BeCdSe2 (I-42d, #122); r²SCAN+rVV10; total magnetic moment per atom: 0.00 μ_B/atom
AlMoYC (P21/m, #11); DFT (r2SCAN); total magnetic moment per atom: 0.00 μ_B/atom
NaSbO3 (C2/c, #15); DFT (r2SCAN); total magnetic moment per atom: 0.00 μ_B/atom
MnAs (Fm-3m, #225); DFT (r2SCAN); total magnetic moment per atom: 1.99 μ_B/atom [experiment: MnAs (NiAs type, P63/mmc): saturation moment per atom = 1.7 μB (extrapolated to 0 K, magnetization)]
TiSO4 (P-42m, #111); r²SCAN+U+rVV10 (remark: the magnetic order is undecided); total magnetic moment per atom: 0.04 μ_B/atom
TiBa2SiO6 (P-3m1, #164); DFT (r2SCAN); total magnetic moment per atom: 0.00 μ_B/atom
PdZrSi (Pnma, #62); DFT (r2SCAN); total magnetic moment per atom: 0.00 μ_B/atom
Ta2MoS8 (Pban); rev-vdW-DF2; total magnetic moment per atom: 0.00 μ_B/atom